Computed values

According to HSE06, substitutional As at a Si dangling-bond site back-bonded to three N atoms near the SiO2/Si3N4 interface (6.8 Å from interface 1 on the amorphous Si3N4 side) (remark: one site in one model; a metastable level; the glass itself may hold the carrier; this method missed its lab check) has a defect level (+2/+1) above EV of a-Si3N4 of 0.87 eV and a defect level (+1/0) above EV of a-Si3N4 of 0.16 eV.